{"formula": "VWCN", "sg": "Amm2, orthorhombic", "xc": "AM05", "volume [Å³ per atom]": 9.4}
{"formula": "Ti2V3C4", "sg": "C2/m", "xc": "r²SCAN", "volume [Å³ per atom]": 10.3}